DFT results

We ran r2SCAN+SOC on AlSr2GeP (space group P2_1/m) and found that its average electron effective mass is 0.42 m_e.

When a Pt substitutional on Au in AuBa2 (space group I4_1/amd) (1 out of 8) is calculated with DFT-PBEsol, the ΔE_sub is -0.46 eV.

When SnPd2Sc2 (space group P4/mbm) is calculated with DFT (LDA), the DOS within ~0.4 eV of E_F is 0.533 states/eV per atom.

When the (010) surface of Cd2Hg3S3Se2 (space group Imm2) (8.5 Å film) is calculated with HISS, the ionization potential is 6.31 eV.

When the (10-10) face of Cu2AuY3Mg3 (space group P-62m) (19.2 Å slab) is calculated with HSE12, the DOS within ~0.2 eV of E_F is 0.640 states/eV per atom.

We ran DFT-HSE06 on the neutral O vacancy (next to 3 Cr and 2 Mg) in CaTi2O4-type magnesium chromite (pure-element reservoirs, 42-atom supercell) (remark: not the ground state) and found that its formation energy E_f is 5.44 eV.

We ran rVV10+SOC on a sheet of Li2UBr6 (space group P-31c) (2 layers) (remark: not the ground state) and found that its ionization potential is 5.52 eV.

When the (100) face of SnPbS2 (space group Pmmn) (8.2 Å slab) is calculated with WC, the E_vac − E_CBM is 3.52 eV.